Computed values

At the LAK on r2SCAN geometries level, an O atom (bonded to 1 In and 2 Ga at 1.84 to 2.22 Å) in amorphous ternary oxide containing indium and gallium in a mole ratio of 3 to 1 (defect-free, melt-quenched sample 4) (remark: such values missed their lab check; a learned potential made the glass) shows a ¹⁷O quadrupole coupling constant (C_Q) of 5.17 MHz.
At the r2SCAN+rVV10 with HSE06 band edges level, Cu on Mo's site in 3R-MoS2 (R3m) (remark: such peaks were too low in GaN; this method missed its lab check on levels) shows a luminescence band maximum for radiative capture of an electron by the defect with charge 0 of 0.93 eV.
At the harmonic transition-state theory on r2SCAN+rVV10//rev-vdW-DF2 level, HCl* + O* → OH* + Cl* on the silicon-terminated (111) surface of CoSi₂ (remark: the same calculation in rev-vdW-DF2 missed its lab check on barriers) shows a log10(kf/s⁻¹) at 200 °C, per site at unit coverages of 12.7, a log10(kf/s⁻¹) at 300 °C, per site at unit coverages of 12.7, a log10(kf/s⁻¹) at 400 °C, per site at unit coverages of 12.8 and a log10 of the reverse rate constant in s⁻¹ at 300 °C, per site at unit coverages of 0.2.
At the ωB97M-V//r2SCAN+rVV10 level, the reaction Sn* + 4 Hacac(g) → Sn vacancy holding 4 H + Sn(acac)4(g) at a top Sn atom (originally bonded to 5 O) on bare rutile SnO2(110) (1.29 nm² cell) (remark: r2SCAN+rVV10 missed its lab check on which materials etch; sensitive to the slab's thickness) shows an overall ΔE per removed atom of -1.49 eV.
According to r²SCAN, S on O's site next to a vacancy of O in α-quartz SiO2 (P3221) (charge 0, atom: O with 2 Si at 1.61 to 1.62 Å, 3.2 Å from the defect) has a ground-state Bader charge of O of -1.61 e and a Δq_Bader(O) relative to the pristine bulk of 0.01 e.
At the r2SCAN-D4/SMD//B3LYP-D4 with 12 explicit outer waters level, the aqueous equilibrium [W(OH)2(H2O)4]²⁺ ⇌ [W(OH)3(H2O)3]⁺ + H⁺ (remark: the same calculation in ωB97M-V/SMD missed its lab check; the method's mean absolute error on like measurements is 2.6 log units) shows a pK_a at 25 °C of 1.7.
At the one-shot HSE06 on r2SCAN+rVV10 orbitals and geometries level, a free-standing (100) slab of tetragonal (P42/nmc) HfO₂ with 8 cation layers (orientation referred to a 3.6 Å × 3.6 Å × 5.2 Å cell, in-plane strain εxx = εyy = +3%, uncovered faces) (remark: not checked against measurements; the film left that phase as it relaxed, and what it became depends on the search; the k-mesh can miss a band edge) shows a mean IE of the two faces of 6.89 eV, a mean electron affinity of the two faces of 1.42 eV and a theoretical band gap (counting any surface states) of 5.47 eV.
At the rev-vdW-DF2 level, CF₃C(O)₂CHC(CF₃)O adsorbed on the Rh(211) surface shows a nearest surface Rh distance from adsorbate O of 2.10 Å, a nearest surface Rh distance from adsorbate C of 2.08 Å, a longest intra-adsorbate O-C bond length of 1.42 Å, a longest C–C bond in the adsorbed species of 1.57 Å and a longest intra-adsorbate C-F bond length of 1.36 Å.
According to optB88-vdW//rev-vdW-DF2, an adlayer of Cp on Si-terminated tetragonal MoSi2(112) (1.24 nm² cell) (remark: not checked against measurements) has an average formation energy per adsorbate at a coverage of 0.8 nm⁻², relative to gas-phase CH₄ and H₂ of 4.93 eV, an average formation energy per adsorbate at a coverage of 1.6 nm⁻², relative to gas-phase CH₄ and H₂ of 4.98 eV, an average formation energy per adsorbate at a coverage of 2.4 nm⁻², relative to gas-phase CH₄ and H₂ of 5.02 eV, an average formation energy per adsorbate at a coverage of 3.2 nm⁻², relative to gas-phase CH₄ and H₂ of 4.99 eV, an average formation energy per adsorbate at a coverage of 4.0 nm⁻², relative to gas-phase CH₄ and H₂ of 5.11 eV and an average formation energy per adsorbate at a coverage of 4.8 nm⁻², relative to gas-phase CH₄ and H₂ of 5.34 eV.
According to r2SCAN+rVV10, wurtzite GaN containing 16.7 at.% lutetium relative to total cations ((0001) layer under equibiaxial strain of +1%, one Ga₄₀Lu₈N₄₈ special quasi-random cell, domain-wall-free polarity inversion through the h-BN-like layered structure) has a mean anion shift relative to the cation sublattice of 1.196 Å and an effective charge per anion over the polarisation reversal path of -3.03 e.
According to r2SCAN+rVV10, (0001)-oriented wurtzite GaN between short-circuited tantalum-terminated TaC(111) electrodes (8-cation-layer monodomain film, rock-salt TaC electrodes strained to match it) (remark: not checked against measurements; an interface reacted; a band edge is near the Fermi level in r2SCAN+rVV10, so carriers may spill into the film) has an out-of-plane zero-field polarization of the structure at the film center, relative to the layered hexagonal phase of 133.1 μC cm⁻² and an electric flux density D at mid-thickness of the film of 132.2 μC cm⁻².
According to r2SCAN+rVV10, a free-standing (001) slab of tetragonal (P42/nmc) ZrO₂ with 6 cation layers (Miller indices referred to a 3.6 × 3.6 × 5.2 Å cell, 2 H₂O adsorbed per 26 Å² surface cell on each side) (remark: not checked against measurements) has an energy of the parent bulk crystal relative to the bulk monoclinic (P21/c) phase of 60.9 meV per cation.
According to r²SCAN, decohesion at a (111) layer of indium atoms substituting for silicon in Si (Fd3̄m, no. 227) (Γ_In = 1.95 nm⁻² (1 per 4 primitive 2D cells), cell charge q = 0, cleaved between atomic planes spaced by 2.36 Å) has an unrelaxed separation energy at an opening displacement of 0.25 Å of 0.234 J m⁻², an unrelaxed separation energy at an opening displacement of 0.45 Å of 0.603 J m⁻², an unrelaxed separation energy at an opening displacement of 0.6 Å of 0.912 J m⁻², an unrelaxed separation energy at an opening displacement of 0.65 Å of 1.016 J m⁻², an unrelaxed separation energy at an opening displacement of 0.9 Å of 1.518 J m⁻² and an unrelaxed separation energy at an opening displacement of 1.4 Å of 2.345 J m⁻².
According to HSE06 on r2SCAN geometries, an O atom (bonded to 3 In and 1 Zn; 3.11 Å from the defect) at an O vacancy holding one H (charge -1; as H on metal; the missing O was bonded to 4 Zn; nearest metals Zn at 1.5 Å, Zn at 1.7 Å, In at 2.1 Å, Zn at 2.7 Å and Zn at 3.3 Å) in amorphous InGaZnO_x (In/Ga/Zn molar ratio 1/1/4) (remark: such values missed their lab check; a learned potential made the glass; it may ionize in a larger cell; metals trap two of the electrons, and in HSE06 such forms are almost never as stable as charge +1) has a ¹⁷O quadrupole coupling constant (C_Q) of -2.22 MHz.
According to PBE0-D3(BJ)/SMD//B3LYP-D4 with 12 explicit outer waters, the aqueous-phase deprotonation [In(C₆H₅O₂)(H₂O)₅]²⁺ → [In(C₆H₄O₂)(H₂O)₄]⁺ + H⁺ + H₂O (ligand, in any protonation state: catecholate) (remark: the same calculation in ωB97M-V/SMD missed its lab check; the method's mean absolute error on like measurements is 2.2 log units) has a pK_a at 25 °C of -0.6.
At the PBE0-D3(BJ) on r2SCAN+rVV10 geometries level, one Ne atom in vitreous TiO₂ (at one supercell's bottleneck, ringed by 5 Ti and 5 O atoms and centred 1.34 Å from the nearest atom of the empty host, with a closest Ne–O contact of 2.27 Å) (remark: not checked against measurements; a learned potential made the glass; bonds of the glass change; the top is approximate, as no saddle converged) shows a permeation barrier (highest point on the lowest-barrier path through the glass, relative to the free gas) of 2.11 eV and an Ea for diffusion (highest transition state on the easiest route through the glass vs. the most stable site) of 1.81 eV.
At the r²SCAN level, an In atom (with a share of the trapped electrons; neighbours O at 2.09, 2.16, 2.24 and 2.26 Å; nearest metal In at 3.11 Å; 2.04 Å from the defect) at an O vacancy (charge 0; the missing O was bonded to 3 In; nearest metals In at 1.7 Å, In at 2.0 Å, In at 2.6 Å, In at 3.8 Å and In at 3.8 Å) in amorphous-phase In₂O₃ (remark: a learned potential made the glass; it may ionize in a larger cell) shows an excess s-electron population in the atomic sphere over that of the same atom in the absence of the defect of 0.09.
According to r2SCAN-D4/SMD//B3LYP-D4 with 12 explicit outer waters, the dissociation of C₆H₆O into H⁺ and C₆H₅O⁻ in aqueous solution (ligand, in any protonation state: phenolate) (remark: the method's mean absolute error on like measurements is 2.0 log units) has a pK_a at 25 °C of 6.1.
According to RPBE, P substituting for Al at the Σ3 (112)[1-10] symmetric tilt grain boundary in L12 Al3Sc (one solute atom per 1.64 nm²) (remark: not checked against measurements; the cut leaves faces that lie above the crystal's plain ones) has a Δ(2γ_int) per solute atom in the Rice-Wang model, solute in the as-cleaved position (negative = embrittling) of -0.48 eV.
According to GGA-PBEsol, randomly placed Al vacancies in Ni2Al3 (P-3m1) (3.0 per 100 lattice sites, or 5% of the Al sites) has a closest Ni···Ni contact of 2.47 Å, a minimum interatomic distance r_min for Ni-Al pairs of 2.33 Å and a closest Al···Al contact of 2.67 Å.
At the r2SCAN+rVV10//rev-vdW-DF2 level, C₂H₆(ads) on RuAl(100) with Al termination (remark: the same calculation in rev-vdW-DF2 missed its lab check on binding energies) shows an adsorption free energy in the harmonic approximation at 200 °C and 10 Pa of 0.71 eV, an adsorption free energy in the harmonic approximation at 300 °C and 10 Pa of 0.89 eV and an adsorption free energy in the harmonic approximation at 400 °C and 10 Pa of 1.07 eV.
At the ωB97M-V//ωB97X-D3(BJ) level, gaseous FeCpH(CO)2 (name: dicarbonyl(cyclopentadienyl)hydridoiron) (remark: not checked against measurements; the double hybrid and the other functionals disagree) shows an adiabatic electron affinity (AEA) of 0.13 eV.
According to r2SCAN+rVV10//rev-vdW-DF2, the surface reaction cyclo[C(CH₂CH₃)CH₂CH₂CH₂CHCH](ads) → cyclo[C(CH₂CH₃)CH₂CH₂CHCHCH](ads) + H(ads) on Ru(101̄1) (remark: not checked against measurements) has a surface reaction energy ΔE, each adsorbate in its own cell of -0.63 eV.
According to HSE06 ΔSCF on r2SCAN geometries, fluorine at the oxygen position (F_{O}) in corundum (Al₂O₃) (charge -1, atom: Al with 4 O at 1.86 to 2.42 Å and 1 F at 1.91 Å, 1.5 Å from the defect) (remark: such values missed their lab check, which had only other elements) has an Al 2p core-level binding energy shift from the defect-free crystal of -0.93 eV.
According to a collision-limit estimate on r2SCAN-D4//PBE0-D3(BJ), the gas-phase reaction [In(NEt2)3]2 → 2 In(NEt2)3 (remark: not checked against measurements) has a maximum possible log10 k∞ at 200 °C, k∞ in s⁻¹ of 4.8, a maximum possible log10 k∞ at 300 °C, k∞ in s⁻¹ of 7.8 and a maximum possible log10 k∞ at 400 °C, k∞ in s⁻¹ of 9.9.
According to GGA-PBEsol, rhenium solute at the Σ5 (210)[001] coincidence-site-lattice symmetric tilt boundary in bcc molybdenum (areal solute density 1/0.89 nm⁻²) (remark: only its sign in r2SCAN was checked against measurements) has a Δ(2γ_int) per solute atom in the Rice-Wang model, solute in the as-cleaved position (negative = embrittling) of 0.30 eV.
At the r2SCAN+rVV10 on rescaled rev-vdW-DF2 geometries level, atomic oxygen occupying a subsurface interstice of aluminum/nickel-terminated NiAl(110) (areal oxygen concentration 1.4 nm⁻², lowest-energy configuration with the atom 2.15–4.3 Å below the surface) (remark: the same calculation in rev-vdW-DF2 missed its lab check on pure metals) shows an O absorption energy relative to H₂O(g) − H₂(g) (negative if exothermic) of 1.41 eV and an energy relative to adsorbed O of 2.27 eV.
According to HSE06 on r2SCAN geometries, an H atom (neighbours In at 2.06 Å (which has 5 O), In at 2.08 Å (5 O); nearest O at 2.32 and 2.48 Å) at interstitial H (charge -1; as H on metal; nearest metals In at 2.1 Å, In at 2.1 Å, Zn at 2.7 Å, Ga at 2.7 Å and In at 2.7 Å) in amorphous-phase InGaZnO₄ (remark: such values missed their lab check, which had only other elements; a learned potential made the glass; usually not the lowest form at this charge) has an electric quadrupole coupling constant C_Q of the ²H nucleus of 0.026 MHz and an electric field gradient asymmetry parameter of 0.56.
At the ωB97M-V//ωB97X-D3(BJ) level, dissociative ionization of gaseous WHF₃ into WF₃ + H⁺ + 2 e⁻ by electron impact (remark: not checked against measurements; a ground state's spin is unsure) shows a 0 K thermochemical threshold energy of 16.35 eV.
According to r2SCAN+rVV10, polar orthorhombic (Pca21) HfO2 with Si on 6.25% of the cation sites ((001) film at -1% biaxial strain, one quasi-random Hf30Si2O64 cell) has a ρ of 10.276 g/cc and an effective frequency of the polar phonons of 297 1/cm.
At the ωB97X-D3(BJ) level, gaseous OsF3⁻ (quintet, anion of: osmium trifluoride) shows a shortest Os–F bond length (central atom to ligand) of 1.927 Å, a longest centre–ligand distance r_max(Os–F) of 2.034 Å, a smallest angle between two Os–F bonds at the same Os atom of 95 degrees and a maximum F–Os–F valence angle of 171 degrees.
At the GGA-PBEsol level, wurtzite GaN with Ca on 16.7% of the cation sites and Si on 16.7% of the cation sites (stress-free, one quasi-random Ga32Ca8Si8N48 cell) (remark: not checked against measurements; functionals disagree widely) shows a thickness-mode electromechanical coupling coefficient kt² of 1.9 %.